the splitting of the Ge–N bond of Ge(OH)₃-NHGe(OH)₃ (a molecular model of the oxidised surface of germanium nitride) on reaction with HF in water (1 M etchant, 3 more waters treated explicitly, associative channel, distinct from the lowest-lying path found) was studied in PBE0-D3(BJ)/SMD//B3LYP-D4 (remark: this method missed its lab check), where its Gibbs energy barrier at 25 °C (largest rise from the reactants or any minimum reached first) equals 31.8 kJ/mol.

Within HSE06-D3//r2SCAN+rVV10, acetic acid (CH3COOH) on pristine MgO(100) (molecular adsorption, coverage 0.71 nm⁻²) (remark: at best metastable, as a reacted form is lower in r2SCAN+rVV10) is found to have an adsorption energy (negative if bound) of -0.66 eV.

Within HSE06 on r2SCAN geometries, an O atom (bonded to 1 In and 3 Zn; 2.62 Å from the defect) at an O vacancy (charge +2; the missing O was bonded to 2 In and 2 Zn; nearest metals In at 2.1 Å, Zn at 2.6 Å, Zn at 2.6 Å, In at 2.7 Å and Zn at 3.2 Å) in amorphous In-Zn oxide (In:Zn = 1:3) (remark: such values missed their lab check; a learned potential made the glass; includes a lasting rearrangement of the glass) is found to have a quadrupole coupling C_Q of ¹⁷O of 2.64 MHz.

surface-bound CH₃NC(CH₂)N on silicon-terminated NiSi₂(111) was studied in rev-vdW-DF2, where its shortest bond from adsorbate C to surface Si equals 2.08 Å, its shortest bond from adsorbate N to surface Si equals 1.74 Å, its shortest bond from adsorbate N to surface Ni equals 2.12 Å, its C-C bond length within the adsorbate equals 1.48 Å and its longest C-N bond length within the adsorbate equals 1.46 Å.

An O atom (neighbours Ga at 1.95 Å (which has 4 O), Ga at 1.96 Å (3 O), Zn at 1.97 Å (4 O), Zn at 2.15 Å (4 O); 1.69 Å from the defect) at an O vacancy holding one H (charge 0; as H on metal; the missing O was bonded to 3 Ga; nearest metals Ga at 1.7 Å, Ga at 1.9 Å, Ga at 2.1 Å, Zn at 2.6 Å and Zn at 3.4 Å) in amorphous Ga-Zn oxide (Ga:Zn = 1:2) was studied in HSE06 on r2SCAN geometries (remark: not checked against measurements; a learned potential made the glass; it may ionize in a larger cell; this form is never the stable one in HSE06), where its isotropic ¹⁷O hyperfine coupling equals -76.0 MHz, its principal ¹⁷O hyperfine value (smallest in size) equals -65.2 MHz, its principal ¹⁷O hyperfine value (middle in size) equals -65.9 MHz and its principal ¹⁷O hyperfine value (largest in size) equals -96.8 MHz.

Within rev-vdW-DF2, an adlayer of tmm on Ru(10-11) (0.93 nm² cell, tmm: trimethylenemethane) is found to have a mean formation energy per adsorbate (1.1 per nm², against CH4(g) and H2(g)) of 2.02 eV, a mean formation energy per adsorbate (2.2 per nm², against CH4(g) and H2(g)) of 2.20 eV, a mean formation energy per adsorbate (3.2 per nm², against CH4(g) and H2(g)) of 2.31 eV and a mean formation energy per adsorbate (4.3 per nm², against CH4(g) and H2(g)) of 2.87 eV.

gaseous CuC8H17N2 in the saturated vapor over solid Cu2(iPr-amd)2 (molecular crystal in the C2/c structure, primitive cell of 4 formula units) was studied in r2SCAN+rVV10//rev-vdW-DF2 (remark: the same calculation in rev-vdW-DF2 missed its lab check on differences between like compounds; melting and decomposition are ignored; a very soft mode may overstate the entropy and pressure), where its mole fraction (at the temperature where the vapor pressure is 1 Torr) equals 9.2e-18.

An O atom (bonded to 1 In and 2 Ga at 1.86 to 2.15 Å) in amorphous ternary oxide containing indium and gallium in a mole ratio of 1 to 5 (defect-free, melt-quenched sample 1) was studied in DFT (r2SCAN) (remark: such values missed their lab check; a learned potential made the glass), where its quadrupole coupling C_Q of ¹⁷O equals 6.69 MHz and its field-gradient asymmetry η equals 0.34.

Within LAK + Landauer transport, Al at the Σ5 (210)[001] symmetric tilt grain boundary in fcc Cu (substituting for Cu, 3.5 solute atoms per nm²) (remark: the same calculation in r2SCAN missed its lab check on pure metals' clean boundaries; may not be converged) is found to have a specific resistance added to the clean boundary's of 0.029 fΩ m², a specific resistance of 0.174 fΩ m², a mean electron reflection probability of 16.7 % and a Landauer conductance per area of 0.9610 ×10¹⁵ S/m².

A Zn atom (with a share of the trapped electrons; neighbours O at 1.97, 1.98 and 1.99 Å; nearest metal In at 2.58 Å; 1.99 Å from the defect) at an O vacancy (charge 0; the missing O was bonded to 1 In, 1 Ga and 1 Zn; nearest metals In at 1.7 Å, Zn at 2.0 Å, Ga at 2.1 Å, Zn at 2.8 Å and Ga at 3.1 Å) in a-InGaZnO₄ obtained at a quenching rate of 3 K ps⁻¹ was studied in DFT (r2SCAN) (remark: a learned potential made the glass; it may ionize in a larger cell), where its gain of s electrons in the atom's sphere (relative to the same atom without the defect) equals 0.06.

The initial uptake of tricarbonyl(trimethylenemethane)ruthenium after the inhibitor (dimethylamino)trimethylsilane (100 Pa; a full layer wherever it stays) on bare C54-TiSi2(001) versus amorphous SiO2 with 4.1 OH per nm² (precursor at 10 Pa) was studied in transition-state theory on rev-vdW-DF2//r2SCAN+rVV10 (no better than guessing on published processes) (remark: this method missed its lab check on sticking probabilities; first steps on ideal surfaces, not a film's selectivity; one patch of a glass that a learned potential made; the limits are for a further step that takes 1 s or no time; the reference surface relaxed to a lower form; the slab has a lower form; this approach missed its lab check on selectivity; uptake on SiO2 is rough; uptake on TiSi2(001) is rough), where its lower limit of log10 of the uptake rate on TiSi2(001) over that on SiO2 (150 °C) equals 28.6, its lower limit of log10 of the uptake rate on TiSi2(001) over that on SiO2 (250 °C) equals 30.7, its upper limit of log10 of the uptake rate on TiSi2(001) over that on SiO2 (150 °C) equals 41.9 and its upper limit of log10 of the uptake rate on TiSi2(001) over that on SiO2 (250 °C) equals 36.2.

Within RPBE, the Al adatom on Al/Nb-terminated D022 Al3Nb(112) (ideal bulk termination) (remark: not checked against measurements; uses lower magnetic states in which it wasn't relaxed) is found to have an effective formation energy (against the bulk, stoichiometric crystal at 300 °C) of 0.76 eV.

Within RPBE ΔSCF on r2SCAN+rVV10 geometries, a C atom (in CO; bonded to O, and to 3 Mo of the surface; one of 2 alike) of the adsorbed product of the step W(CO)5* → W(CO)4* + CO* (earlier: W(CO)6 dissociates at its bond to CO) on pristine molybdenum (110) substrate (surface coverage 0.89 nm⁻²) (remark: its lab check passed, but had no case like this; the product may have lower forms) is found to have a core-level C 1s binding energy (from the Fermi level, calibrated to one measured line) of 284.72 eV.

the gas-phase DI channel e⁻ + RuO₂(OH) → 2e⁻ + RuO(OH)⁺ + O was studied in ωB97M-V//ωB97X-D3(BJ) (remark: not checked against measurements; unsure, as CCSD(T) disagrees), where its thermochemical threshold energy at 0 K equals 12.75 eV.

Within rev-vdW-DF2//r2SCAN+rVV10, the reaction Cu(CH3)* + Cl* + CH4(g) → Cu(CH3)2* + HCl(g) at a top Cu atom (originally bonded to 4 Cl) on CuCl₂(001) (lateral cell area of 1.67 nm²) (remark: not checked against measurements; a lower magnetic state may exist; a state may be metastable; an electron also moves, which the equation doesn't show; its electronic state is in doubt) is found to have a reaction energy of the ligand's uptake of 1.32 eV.

An isolated [110] nanowire with a diameter of 0.49 nm, made of AlIr (space group Pm3̄m, No. 221) (modeled as a periodic Al₃Ir₃ cell of 6 atoms) was studied in RPBE on rescaled r2SCAN geometries (remark: functionals differ widely on its moments; its moments gain little, and may vanish with more k-points), where its density of states at the Fermi level (broadened, with the Fermi level inside its gap) equals 0.609 states/(eV atom).

interstitial H in amorphous In-Ga-Zn oxide (In:Ga:Zn = 1:3:6) (154-atom sample no. 3) was studied in HSE06 + transition-state theory with r2SCAN prefactors (remark: a learned potential made the glass; the activation energy is too high, to judge by measurements), where its log10 of the defect's diffusivity in cm²/s (charge +1, at 100 °C) equals -17.3, its log10 of the defect's diffusivity in cm²/s (charge +1, at 200 °C) equals -14.1, its log10 of the defect's diffusivity in cm²/s (charge +1, at 300 °C) equals -12.0 and its log10 of the defect's diffusivity in cm²/s (charge +1, at 400 °C) equals -10.5.

Within optB86b-vdW on r2SCAN geometries, a palladium-on-titanium substitution (Pd_Ti) in TiSi₂ (space group Fddd, No. 70) (remark: not checked against measurements) is found to have a solution energy (against bulk Pd and bulk Ti) of 1.54 eV.

Within hybrid DFT (HSE06), a substitutional hydrogen atom (H_Ge) in Ge is found to have a distance from the H atom to its nearest neighbour, Ge (charge 0) of 1.56 Å, a displacement of the H atom from the lattice site (charge 0) of 0.99 Å, a distance from the H atom to its nearest neighbour, Ge (charge -1) of 1.58 Å, a displacement of the H atom from the lattice site (charge -1) of 1.05 Å, a distance from the H atom to its nearest neighbour, Ge (charge -2) of 1.58 Å and a displacement of the H atom from the lattice site (charge -2) of 1.05 Å.

the reaction Mo(N(CH3)2)3(NH2)* → Mo(N(CH3)2)3(NH)* + H* on Mo/N-terminated β-Mo2N(001) was studied in RPBE//rev-vdW-DF2, where its activation barrier from the adsorbed reactant equals 0.94 eV.

the gas-phase dissociative electron attachment e⁻ + Rh(iPr-amd)(CO) → Rh(CO) + iPr-amd⁻ (iPr-amd: N,N'-diisopropylacetamidinato) was studied in r2SCAN-D4//ωB97X-D3(BJ) (remark: not checked against measurements), where its thermochemical threshold energy at 0 K equals 1.58 eV.

GaCl₃ on hydroxylated anatase TiO₂(001) with 4.7 terminal OH per nm² (molecular adsorption, coverage 0.78 nm⁻²) was studied in r2SCAN+rVV10 (remark: the real surface's reconstruction is left out), where its deformation energy of the surface equals 0.48 eV, its deformation energy of the adsorbate equals 0.46 eV, its interaction energy of the deformed adsorbate and surface equals -2.69 eV, its nonlocal dispersion term of the adsorption energy equals -0.28 eV, its zero-point energy change on adsorption equals 0.03 eV and its highest harmonic wavenumber of the adsorbate equals 402 cm-1.

Within ωB97M-V//ωB97X-D3(BJ), the gas-phase dissociation BH(OH)2⁺ → B(OH)2 + H⁺ (remark: not checked against measurements) is found to have a dissociation energy at 0 K of 6.86 eV.

The reaction [C8H11O2Si]* + Ru(tmm)(CO)3 → [C8H11O2Si]Ru(tmm)(CO)2* + CO (Ru(tmm)(CO)3 = tricarbonyl(trimethylenemethane)ruthenium) at a full inhibitor layer of trimethoxy(phenyl)silane (bound by SiPh(OMe)3 + H* → SiC8H11O2* + CH4O; 2.1 per nm²) on amorphous SiO₂ with 4.1 OH/nm² (lateral cell area: 1.45 nm²) was studied in r2SCAN+rVV10 (remark: not checked against measurements; an unconfirmed saddle; one patch of a glass that a learned potential made; the slab has a lower form), where its transition-state energy (relative to the separated reactants) equals 1.14 eV and its activation barrier (from the adsorbed state) equals 1.82 eV.